Computed values

1. Sn3VO8 [Immm]: DFT-PBE atomic volume 12 Å³ per atom
2. InSbY3Al3N8 [Pm]: DFT-PBE conduction-band effective mass 0.69 m₀
3. HfSn3O8 [P2/m]: DFT (r2SCAN) computed largest eigenvalue gap in the neighborhood of the Fermi level 1.915 eV, computed energy gap between occupied and unoccupied states 1.915 eV
4. NiMnTe2 [P-3m1], (10-10) face, d_slab = 3.5 Å: DFT-PBE E_vac − EF 4.6 eV
5. delafossite CoPtO2, (11-20) face, d_slab = 5.6 Å: DFT (r2SCAN) nearest-neighbor distance averaged over all atoms 1.885 Å, film thickness measured between the outermost atomic centers 4.218 Å, minimum nearest-neighbour distance 1.837 Å
6. InBi2SbTe6 [Pm], 2D sheet, 2L: PBE+D3(BJ) cleavage energy Ecl 0.5 J/m^2
7. InGa3P4 [Cm]: HSE06@PBE computed energy band gap 1.7 eV
8. Mo3W2S3Se7 [Cm]: optB88-vdW computed energy band gap 0.9 eV
9. AlGa2As3 [P21], neutral vacancy on the Ga sublattice (site 1 of 2), calculated in a cell of 24 atoms: DFT (r2SCAN) average outward movement of the atoms coordinating the defect site -0.104 Å, maximum host-atom displacement 0.175 Å
10. SnZnO3 [C2/m]: DFT-PBEsol (remark: doubtful) harmonic average of the effective mass of holes over crystal directions 1.620 m₀
11. CdCoO2 [R-3m], Ga substituting for Cd, 25% Ga: DFT-PBEsol a 3.104 Å, unit-cell edge length c 15.36 Å, average of the 6 shortest interatomic distances from the doping site 2.071 Å, change in average atomic volume -2.300 %
12. Ta2W3N5 [P-6m2], Hf substituting for W (site 2 of 2), 1 in 12: DFT-PBE density of states within about 0.4 eV of the Fermi energy 0.365 states/eV per atom